{"formula": "beta-SiC", "case": "nickel at the silicon position (Ni_Si), 3C polytype, charge +1, spin 1/2, about C3v symmetry, nucleus: C with 3 Si at 1.89 to 1.91 Å and 1 Ni at 1.93 Å, 1.93 Å from the atom with the most spin, mean of 3 alike", "xc": "DFT-HSE06", "A_iso(¹³C) [MHz]": 1.14, "dipolar ¹³C hyperfine coupling constant T (A∥ = a_iso + 2T) [MHz]": -6.97, "net spin within the atom's Voronoi cell [electrons]": -0.030, "spin-up minus spin-down p occupation in the atom's PAW sphere [electrons]": -0.021}
{"formula": "reactant complex (RC) for the abstraction Zn(C2H5)2(g) + NH2(g) → Zn(CH3CH)(C2H5)(g) + NH3(g)", "case": "doublet spin state", "xc": "PBE0-D3(BJ)//ωB97X-D3(BJ)", "remark": "not checked against measurements", "enthalpy relative to the separated reactants at 298 K [kJ mol⁻¹]": -95.2}
{"formula": "diamond-cubic Ge", "case": "copper at a substitutional site (Cu_Ge), at the measured lattice, charge -1, spin 1, about C3v symmetry, nucleus: Ge with 4 Ge at 2.45 to 2.46 Å, 6.15 Å from the atom with the most spin, mean of 6 alike", "xc": "PBEsol on HSE06 geometries", "remark": "the ground state is unsure; probably depends on the cell's size; sensitive to the k-mesh; the isotropic part lacks core polarization", "isotropic hyperfine coupling A_iso of the ⁷³Ge nucleus [MHz]": -2.45, "anisotropic ⁷³Ge hyperfine coupling constant b (A∥ = a + 2b) [MHz]": -0.87}
{"formula": "W substituting for Hf near the a-HfO2/a-SiO2 interface", "case": "a-HfO2 side, 0.3 Å from interface 2, site with 7 O nearest neighbors", "xc": "DFT-HSE06", "remark": "one site in one model", "total spin moment in charge state -4 [Bohr magnetons]": 0.00, "nearest-neighbour distance of the W atom (W–O), q = -4 [Å]": 2.087, "IAO atomic charge of W for the defect in charge state -4 [e]": 0.73}
{"formula": "methyl-terminated OSG (SiCOH) with Me/Si = 1.0 (Si22C22O33H66 cell)", "case": "reaction Si-O + H2S → Si-SH + H-O of one molecule with one Si-O bond, one bond selected for low ETS, r = 1.64 Å, θ(Si–O–Si) = 127°, nearest neighbors of attacked Si: 3 O and 1 C, of leaving O: 2 Si", "xc": "transition-state theory on r2SCAN+rVV10", "remark": "not checked against measurements; the glass is a bond-switching model; rough, as the saddle's unstable mode wasn't resolved; no tunnelling or back reaction", "log10 of the pre-exponential factor in s⁻¹ at 25 °C, including the zero-point contribution": 10.1, "base-10 logarithm of the unimolecular rate constant in s⁻¹ for reaction of the pre-reactive complex at 400 °C": -2.8, "log10(r/s⁻¹) for the per-bond rate r at 400 °C and an equilibrium gas pressure of 1 bar": -6.1, "log10 of the pre-exponential factor in s⁻¹ at 400 °C, including the zero-point contribution": 10.4, "base-10 logarithm of the unimolecular rate constant in s⁻¹ for reaction of the pre-reactive complex at 900 °C": 2.9, "log10(r/s⁻¹) for the per-bond rate r at 900 °C and an equilibrium gas pressure of 1 bar": -1.3}
{"formula": "gas-phase dissociative ionization e⁻ + MgCp(CF3) → Mg(CF3)⁺ + Cp + 2 e⁻", "xc": "PBE0-D3(BJ)//ωB97X-D3(BJ)", "remark": "not checked against measurements", "thermodynamic energy threshold E_thr at 0 K [eV]": 11.06}
{"formula": "vanadium-doped germanium (Fd-3m) with a substitutional dopant concentration of 6.8×10²⁰ cm⁻³ (1.56 at.%)", "case": "periodic dopants in charge state q = 0, undoped lattice parameters from r2SCAN, w/o SOC, CB edge taken as Ec(L)", "xc": "TASK on r2SCAN geometries", "remark": "not checked against measurements", "free-hole count per dopant": 1}
{"formula": "GaSb (space group F-43m) doped with Zn to 1.1×10²¹ cm⁻³ (6.25% substitution of Ga)", "case": "non-SOC calculation, ordered array of charge-neutral dopants, undoped r2SCAN+rVV10 cell parameters", "xc": "LAK on r2SCAN geometries", "remark": "the same calculation in HSE06 missed its lab check", "rigid-band blue shift of the absorption edge of the undoped host at the same hole density [eV]": 0.706, "rigid-band m*_opt of the dopant-free host at matched hole concentration [m_0]": 0.354, "rigid-band unscreened plasma energy of the pristine host at equal hole density [eV]": 2.07}